DFT results

CsCuAmS3 (Cmcm); r²SCAN+rVV10; per-atom electron population of the occupied Cs(5p) states: 6.0; cesium 5p band centre (filled states only, Fermi level at zero): -8.25 eV; per-atom electron population of the occupied Cu(3d) states: 9.6; copper 3d band centre (filled states only, Fermi level at zero): -2.40 eV; per-atom electron population of the occupied Am(6d) states: 2.3; per-atom electron population of the occupied Am(5f) states: 6.3
YbCuSb (P6_3/mmc); r2SCAN; per-atom electron population of the occupied Yb(5d) states: 1.9; per-atom electron population of the occupied Yb(4f) states: 13.8; ytterbium 4f band centre (filled states only, Fermi level at zero): -0.32 eV; per-atom electron population of the occupied Cu(3d) states: 9.8; copper 3d band centre (filled states only, Fermi level at zero): -3.64 eV; per-atom electron population of the occupied Sb(5s) states: 1.4
C12H16Cl3Cu3N4 (P-1); r²SCAN+rVV10; per-atom electron population of the occupied C(2p) states: 2.6; DOS-weighted average of E − E_VBM over occupied C 2p states: -6.22 eV; per-atom electron population of the occupied Cl(3p) states: 5.6; DOS-weighted average of E − E_VBM over occupied Cl 3p states: -3.60 eV
Y2Mn4Co3C3 (C2/c); r2SCAN; per-atom electron population of the occupied Y(4d) states: 2.3; yttrium 4d band centre (filled states only, Fermi level at zero): -3.10 eV; per-atom electron population of the occupied Mn(3d) states: 5.7; manganese 3d band centre (filled states only, Fermi level at zero): -2.81 eV; per-atom electron population of the occupied Co(3d) states: 7.7; cobalt 3d band centre (filled states only, Fermi level at zero): -2.60 eV
VOF3 (P2_1/c); r²SCAN+rVV10; per-atom electron population of the occupied V(3d) states: 2.7; DOS-weighted average of E − E_VBM over occupied V 3d states: -3.32 eV; per-atom electron population of the occupied O(2p) states: 4.5; DOS-weighted average of E − E_VBM over occupied O 2p states: -1.83 eV; per-atom electron population of the occupied F(2p) states: 5.4; DOS-weighted average of E − E_VBM over occupied F 2p states: -2.33 eV
α-BiB3O6; r2SCAN; per-atom electron population of the occupied O(2p) states: 4.9; DOS-weighted average of E − E_VBM over occupied O 2p states: -3.11 eV
In(TeO3)Br (P2_1/c); r²SCAN+rVV10; per-atom electron population of the occupied In(5s) states: 0.6; DOS-weighted average of E − E_VBM over occupied In 5s states: -5.39 eV; per-atom electron population of the occupied In(5p) states: 0.8; DOS-weighted average of E − E_VBM over occupied In 5p states: -3.39 eV; per-atom electron population of the occupied Te(5s) states: 1.4; DOS-weighted average of E − E_VBM over occupied Te 5s states: -8.02 eV
Au4GaSn2Sb (P2/m); r2SCAN; per-atom electron population of the occupied Sn(5s) states: 1.7; tin 5s band centre (filled states only, Fermi level at zero): -7.01 eV; per-atom electron population of the occupied Sn(5p) states: 2.5; tin 5p band centre (filled states only, Fermi level at zero): -3.52 eV; per-atom electron population of the occupied Sb(5s) states: 1.8; antimony 5s band centre (filled states only, Fermi level at zero): -9.33 eV
CaAgAu2Ga (I-4m2); r2SCAN; per-atom electron population of the occupied Ga(4p) states: 2.5; gallium 4p band centre (filled states only, Fermi level at zero): -3.29 eV
Tl2Pd3PtS6 (P-3m1); r2SCAN; per-atom electron population of the occupied Tl(6s) states: 1.9; DOS-weighted average of E − E_VBM over occupied Tl 6s states: -4.66 eV; per-atom electron population of the occupied Tl(6p) states: 0.9; per-atom electron population of the occupied Pd(4d) states: 8.9; DOS-weighted average of E − E_VBM over occupied Pd 4d states: -2.82 eV; per-atom electron population of the occupied Pt(5d) states: 8.2
NbCoRhIr (Pmmm); r2SCAN; per-atom electron population of the occupied Nb(4d) states: 4.2; niobium 4d band centre (filled states only, Fermi level at zero): -3.49 eV; per-atom electron population of the occupied Co(3d) states: 7.7; cobalt 3d band centre (filled states only, Fermi level at zero): -2.35 eV; per-atom electron population of the occupied Rh(4d) states: 8.2; rhodium 4d band centre (filled states only, Fermi level at zero): -3.19 eV
NaGaSi3O8 (P-1); r2SCAN; per-atom electron population of the occupied O(2p) states: 5.1; DOS-weighted average of E − E_VBM over occupied O 2p states: -2.50 eV
TiNiAuAl (F-43m); r2SCAN; per-atom electron population of the occupied Ti(3d) states: 2.9; titanium 3d band centre (filled states only, Fermi level at zero): -2.33 eV; per-atom electron population of the occupied Ni(3d) states: 8.9; nickel 3d band centre (filled states only, Fermi level at zero): -1.85 eV; per-atom electron population of the occupied Au(5d) states: 9.5; gold 5d band centre (filled states only, Fermi level at zero): -6.07 eV
CsK2Sc(PO4)2 (P-3m1); r2SCAN; per-atom electron population of the occupied Cs(5p) states: 5.9; DOS-weighted average of E − E_VBM over occupied Cs 5p states: -6.27 eV; per-atom electron population of the occupied K(3p) states: 6.0; DOS-weighted average of E − E_VBM over occupied K 3p states: -11.75 eV; per-atom electron population of the occupied Sc(3d) states: 1.2; DOS-weighted average of E − E_VBM over occupied Sc 3d states: -3.69 eV
BaSr2Ge4 (Immm); r2SCAN; per-atom electron population of the occupied Ba(5p) states: 6.0; barium 5p band centre (filled states only, Fermi level at zero): -13.89 eV; per-atom electron population of the occupied Ge(4s) states: 1.5; germanium 4s band centre (filled states only, Fermi level at zero): -8.50 eV; per-atom electron population of the occupied Ge(4p) states: 3.3; germanium 4p band centre (filled states only, Fermi level at zero): -2.58 eV
Y2CoGe2 (C2/m); r2SCAN; per-atom electron population of the occupied Y(4d) states: 2.1; yttrium 4d band centre (filled states only, Fermi level at zero): -2.28 eV; per-atom electron population of the occupied Co(3d) states: 7.9; cobalt 3d band centre (filled states only, Fermi level at zero): -1.89 eV; per-atom electron population of the occupied Ge(4s) states: 1.4; germanium 4s band centre (filled states only, Fermi level at zero): -8.87 eV
HfNbAl2 (P4/mmm); r2SCAN; per-atom electron population of the occupied Hf(5d) states: 3.2; hafnium 5d band centre (filled states only, Fermi level at zero): -2.15 eV; per-atom electron population of the occupied Nb(4d) states: 4.4; niobium 4d band centre (filled states only, Fermi level at zero): -2.01 eV; per-atom electron population of the occupied Al(3p) states: 2.2; aluminum 3p band centre (filled states only, Fermi level at zero): -3.13 eV
V3O7 (P1); r²SCAN+U+rVV10; per-atom electron population of the occupied V(3d) states: 2.9; DOS-weighted average of E − E_VBM over occupied V 3d states: -4.54 eV; per-atom electron population of the occupied O(2p) states: 4.7; DOS-weighted average of E − E_VBM over occupied O 2p states: -4.04 eV
Ta6NbMo5 (Cmmm); r2SCAN; per-atom electron population of the occupied Ta(5d) states: 3.9; tantalum 5d band centre (filled states only, Fermi level at zero): -1.96 eV; per-atom electron population of the occupied Nb(4d) states: 4.3; niobium 4d band centre (filled states only, Fermi level at zero): -1.80 eV; per-atom electron population of the occupied Mo(4d) states: 5.3; molybdenum 4d band centre (filled states only, Fermi level at zero): -1.94 eV
Mg3(PO4)2·8H2O (C2/c); r²SCAN+rVV10; per-atom electron population of the occupied H(1s) states: 0.4; DOS-weighted average of E − E_VBM over occupied H 1s states: -6.79 eV; per-atom electron population of the occupied P(3p) states: 1.0; DOS-weighted average of E − E_VBM over occupied P 3p states: -4.60 eV; per-atom electron population of the occupied O(2p) states: 5.1; DOS-weighted average of E − E_VBM over occupied O 2p states: -3.07 eV
Li2Ag2MgCl6 (C2/m); r2SCAN; per-atom electron population of the occupied Ag(4d) states: 9.9; DOS-weighted average of E − E_VBM over occupied Ag 4d states: -1.61 eV; per-atom electron population of the occupied Cl(3p) states: 5.7; DOS-weighted average of E − E_VBM over occupied Cl 3p states: -2.66 eV
Y2RhIn8 (P4/mmm); r2SCAN; per-atom electron population of the occupied Y(4d) states: 2.4; yttrium 4d band centre (filled states only, Fermi level at zero): -2.33 eV; per-atom electron population of the occupied Rh(4d) states: 8.5; rhodium 4d band centre (filled states only, Fermi level at zero): -2.58 eV; per-atom electron population of the occupied In(5s) states: 1.1; indium 5s band centre (filled states only, Fermi level at zero): -5.82 eV
CoNbTe5 (Cmcm); r²SCAN+rVV10; per-atom electron population of the occupied Co(3d) states: 8.0; cobalt 3d band centre (filled states only, Fermi level at zero): -1.46 eV; per-atom electron population of the occupied Nb(4d) states: 4.3; niobium 4d band centre (filled states only, Fermi level at zero): -2.53 eV; per-atom electron population of the occupied Te(5s) states: 1.8; tellurium 5s band centre (filled states only, Fermi level at zero): -11.28 eV
K3Sc3HfSe8 (R-3m); r²SCAN+rVV10; per-atom electron population of the occupied K(3p) states: 6.0; DOS-weighted average of E − E_VBM over occupied K 3p states: -13.68 eV; per-atom electron population of the occupied Sc(3d) states: 1.6; per-atom electron population of the occupied Hf(5d) states: 2.6; per-atom electron population of the occupied Se(4p) states: 4.9; DOS-weighted average of E − E_VBM over occupied Se 4p states: -2.14 eV
TaTeBr9 (P2_1/m); r²SCAN+rVV10; per-atom electron population of the occupied Ta(5d) states: 3.4; per-atom electron population of the occupied Te(5s) states: 1.9; DOS-weighted average of E − E_VBM over occupied Te 5s states: -10.94 eV; per-atom electron population of the occupied Te(5p) states: 2.9; per-atom electron population of the occupied Br(4p) states: 5.2; DOS-weighted average of E − E_VBM over occupied Br 4p states: -1.70 eV
Mg3AgZn2 (P4/mmm); r2SCAN; per-atom electron population of the occupied Ag(4d) states: 9.9; silver 4d band centre (filled states only, Fermi level at zero): -5.53 eV; per-atom electron population of the occupied Zn(3d) states: 10; zinc 3d band centre (filled states only, Fermi level at zero): -7.70 eV
Fe2NbTe3 (P2_1/m); r²SCAN+rVV10; per-atom electron population of the occupied Fe(3d) states: 6.7; iron 3d band centre (filled states only, Fermi level at zero): -2.76 eV; per-atom electron population of the occupied Nb(4d) states: 4.4; niobium 4d band centre (filled states only, Fermi level at zero): -2.64 eV; per-atom electron population of the occupied Te(5s) states: 1.8; tellurium 5s band centre (filled states only, Fermi level at zero): -11.66 eV
NbMnSi (P4/nmm); r2SCAN; per-atom electron population of the occupied Nb(4d) states: 4.4; niobium 4d band centre (filled states only, Fermi level at zero): -2.56 eV; per-atom electron population of the occupied Mn(3d) states: 5.9; manganese 3d band centre (filled states only, Fermi level at zero): -2.12 eV; per-atom electron population of the occupied Si(3p) states: 3.0; silicon 3p band centre (filled states only, Fermi level at zero): -3.76 eV
TlPdIO6 (P312); r2SCAN; per-atom electron population of the occupied Tl(6s) states: 1.9; DOS-weighted average of E − E_VBM over occupied Tl 6s states: -2.09 eV; per-atom electron population of the occupied Tl(6p) states: 0.4; DOS-weighted average of E − E_VBM over occupied Tl 6p states: -3.25 eV; per-atom electron population of the occupied Pd(4d) states: 7.9; DOS-weighted average of E − E_VBM over occupied Pd 4d states: -3.70 eV
C14H17BF2N4 (P-1); r²SCAN+rVV10; per-atom electron population of the occupied N(2p) states: 3.2; DOS-weighted average of E − E_VBM over occupied N 2p states: -5.87 eV; per-atom electron population of the occupied F(2p) states: 5.5; DOS-weighted average of E − E_VBM over occupied F 2p states: -6.08 eV
Rb2CaF4 (I4/mmm); r2SCAN; per-atom electron population of the occupied Rb(4p) states: 6.0; DOS-weighted average of E − E_VBM over occupied Rb 4p states: -7.24 eV; per-atom electron population of the occupied F(2p) states: 5.8; DOS-weighted average of E − E_VBM over occupied F 2p states: -0.68 eV
Zr3NbAl8 (R3m); r2SCAN; per-atom electron population of the occupied Zr(4d) states: 3.2; zirconium 4d band centre (filled states only, Fermi level at zero): -1.99 eV; per-atom electron population of the occupied Nb(4d) states: 4.4; niobium 4d band centre (filled states only, Fermi level at zero): -1.97 eV; per-atom electron population of the occupied Al(3p) states: 2.3; aluminum 3p band centre (filled states only, Fermi level at zero): -4.07 eV